{"formula": "ScZrSb", "sg": "No. 139", "xc": "r2SCAN+rVV10", "calculated band-gap energy [eV]": 0.00}